First-principles data

r2SCAN on HSE06 geometries predicts that the W_Hf–Al_Hf complex in monoclinic hafnium oxide (P21/c) (charge -1, spin 1, about C1 symmetry, nucleus: Al with 6 O at 1.85 to 2.12 Å, part of the defect, 3.35 Å from the atom with the most spin) (remark: the sign means little, as η is near 1) has an e²qQ/h of ²⁷Al of 2.41 MHz. r2SCAN+rVV10 gives the reaction Si-O + H2S → Si-SH + H-O of one molecule with one Si-O bond in amorphous porous organosilicate (SiCOH) with a 2:3 molar ratio of methyl groups to silicon (Si27C18O45H54 structural model) (activated complex for one scissile bond (1.61 Å, chosen for a low TS), attacked Si center bound to 4 O, leaving-group O to 2 Si at 146° to the scissile bond) (remark: the glass is a bond-switching model) an internuclear distance r between the attacked silicon and the leaving oxygen of 1.87 Å, an interatomic distance from the attacked Si center to the S of the reacting molecule of 2.43 Å, an interatomic distance between the reacting molecule's S and the migrating H of 2.01 Å and an O···H distance (leaving atom to transferred atom) of 1.02 Å. r2SCAN meta-GGA gives a Ga atom (bonded to 4 O; to 5 O without the defect; 2.07 Å from the defect) at an O vacancy (charge +2; the missing O was bonded to 1 In and 2 Ga; nearest metals Ga at 2.1 Å, In at 2.1 Å, Ga at 2.6 Å, Ga at 3.0 Å and In at 3.5 Å) in amorphous indium gallium zinc oxide with an atomic ratio of In:Ga:Zn = 1:4:1 (remark: such values missed their lab check; a learned potential made the glass) a ⁷¹Ga quadrupolar coupling constant C_Q of -19.4 MHz and a quadrupolar asymmetry parameter η_Q of 0.43. G0W0@ωB97X-D3(BJ)//ωB97X-D3(BJ) gives gaseous WSF2 (name: difluorosulfidotungsten) (remark: not checked against measurements) an ionisation energy of occupied level 1, counted from the highest, degenerate levels grouped of 8.6 eV, an ionisation energy of occupied level 2, counted from the highest, degenerate levels grouped of 11.1 eV, an ionisation energy of occupied level 3, counted from the highest, degenerate levels grouped of 11.3 eV, an ionisation energy of occupied level 4, counted from the highest, degenerate levels grouped of 12.3 eV, an ionisation energy of occupied level 5, counted from the highest, degenerate levels grouped of 16.1 eV and an ionisation energy of occupied level 6, counted from the highest, degenerate levels grouped of 16.5 eV. LAK ΔSCF on r2SCAN geometries predicts that the nearest metal to an H on metal at an O vacancy holding two H (charge 0) in amorphous In-Ga oxide (In:Ga = 3:1) (remark: not checked against measurements; a learned potential made the glass) has an In 3d BE shift vs. the defect-free film's In mean (average of 7 In sites) of -0.11 eV, a ΔE_B(In 3d) relative to the In average in the defect-free film (minimum of 7 In sites) of -0.39 eV, a ΔBE(In 3d) relative to the In mean in the defect-free film (max of 7 In sites) of 0.20 eV and a dispersion (1 s.d.) of indium 3d core-level shifts among the 7 such sites occupied by indium of 0.25 eV. PBE0-D3(BJ) on r2SCAN+rVV10 geometries gives the reaction Zn-O + H2O → Zn-OH + H-O of one molecule with one Zn-O bond in ZnSnO3 glass (at one 1.98 Å bond picked for a low product, with the attacked Zn bonded to 5 O, and the leaving O to 2 Zn and 2 Sn at angles of 94°, 102° and 108° to the bond) (remark: a learned potential made the glass) a theoretical gamma-point energy gap of the simulation cell before exposure to the molecule of 3.16 eV and a theoretical HOMO–LUMO gap of the reactant-complex cell at Γ of 3.11 eV. RPBE gives Ru transport along the Σ7 symmetric tilt grain boundary of fcc Ir (boundary plane (321), tilt axis [-111]) (remark: the same calculation in r2SCAN missed its lab check; not relaxed in its magnetic state) a change in diffusion activation energy from bulk to boundary (direction of lowest activation energy) of -1.56 eV and an effective boundary activation energy with segregation, Q_gb + E_seg, minus the bulk activation energy (lowest-Q direction) of -1.58 eV. DD-RSH-CAM gives the point defect Pd_Al in monoclinic YAl3N4 (Cm) (atomically ordered alloy, substitution at the 2a Wyckoff site, 4 neighbouring N atoms, average site–N distance 1.95 Å) (remark: less sure for a partly filled d or f shell) an ε(3+/2+) − E_v of 1.15 eV, an E_c − ε(3+/2+) of 3.11 eV, an ε(2+/0) − E_v of 1.34 eV, an E_c − ε(2+/0) of 2.92 eV, an ε(0/-) − E_v of 1.93 eV and an E_c − ε(0/-) of 2.33 eV. ωB97M-V//ωB97X-D3(BJ) predicts that the gas-phase dissociative electron attachment e⁻ + Ni(OH)(dmap) → Ni(OH)⁻ + dmap (dmap: 1-dimethylamino-2-propoxo) (remark: not checked against measurements; a ground state's spin is unsure) has a 0 K thermochemical threshold energy of 3.46 eV. r2SCAN meta-GGA gives a Ga atom (bonded to 5 O; to 4 O without the defect; 2.67 Å from the defect) at an O vacancy (charge +2; the missing O was bonded to 1 In, 2 Ga and 1 Zn; nearest metals In at 2.3 Å, Zn at 2.4 Å, Ga at 2.6 Å, Ga at 2.7 Å and Ga at 3.1 Å) in amorphous indium gallium zinc oxide with an atomic ratio of In:Ga:Zn = 3:2:1 (remark: such values missed their lab check; a learned potential made the glass) a ⁷¹Ga quadrupolar coupling constant C_Q of 20.5 MHz and a quadrupolar asymmetry parameter η_Q of 0.85. r2SCAN ΔSCF on r2SCAN+rVV10 geometries predicts that a surface Zr atom (bonded to 6 O and H; 0.9 Å below the adsorbate-free surface's top heavy atom) beside intact adsorbed SiH3(NiPr2) on bare m-ZrO2(-111) surface (areal coverage of 0.75 per square nanometer) (remark: its lab check passed, but had no case like this; its calibration, in a metal, may not carry over; less sure for a transition metal in a compound) has a Zr 3d5/2 BE (vs. E_vac of the adsorbate-free surface, one-point calibration to experiment) of 186.33 eV. r2SCAN+rVV10//rev-vdW-DF2 gives the reaction Cu(cyclo[CCHCHCHCH])(P(CH3)3)* → Cu(P(CH3)3)* + cyclo[CCHCHCHCH]* on Al/Cu-terminated θ-CuAl2(101) (remark: the same calculation in rev-vdW-DF2 missed its lab check) a barrier height from the adsorbed reactant to the transition state of 0.18 eV. HSE06 on r2SCAN geometries gives a Zn atom (bonded to 4 O; 3.77 Å from the defect) at an O vacancy (charge 0; the missing O was bonded to 3 In; nearest metals In at 1.8 Å, In at 2.0 Å, In at 2.5 Å, Zn at 3.4 Å and Ga at 3.5 Å) in amorphous indium gallium zinc oxide with an atomic ratio of In:Ga:Zn = 2:3:1 (remark: such values missed their lab check; a learned potential made the glass) a ⁶⁷Zn quadrupole coupling C_Q (eQV_zz/h) of 30.2 MHz. r2SCAN+rVV10 predicts that InMe3 adsorbed on TiN(111), with a full layer of F in the places of the next N (non-dissociative adsorption, θ = 1.08 nm⁻²) (remark: an idealized termination) has a sum of the net atomic Bader charges over the adsorbate of 0.03 e and a work function change upon adsorption of 0.20 eV. transition-state theory with Eckart tunneling on ωB97M-V//ωB97X-D3(BJ) gives the gas-phase conversion of SiBr4 to SiBr3OCH(CH3)2 via protonolysis by CH3CH(CH3)OH with release of HBr (remark: this method missed its lab check on rates; part of the path wasn't followed, so the barrier may be higher) a log10 of the high-pressure-limit rate constant (cm³ molecule⁻¹ s⁻¹) at 100 °C of -22.0, a log10 of the high-pressure-limit rate constant (cm³ molecule⁻¹ s⁻¹) at 200 °C of -20.6, a log10 of the high-pressure-limit rate constant (cm³ molecule⁻¹ s⁻¹) at 300 °C of -19.7 and a log10 of the high-pressure-limit rate constant (cm³ molecule⁻¹ s⁻¹) at 400 °C of -19.0. r2SCAN+rVV10 predicts that layered hexagonal (held flat) AlN with Zn on 16.7% of the cation sites and Hf on 16.7% of the cation sites (clamped to the wurtzite phase's (0001) plane at 0% biaxial strain, one quasi-random Al32Zn8Hf8N48 cell) (remark: the same calculation in HSE06 missed its lab check) has a theoretical band gap E_g (counting any defect levels) of 1.31 eV.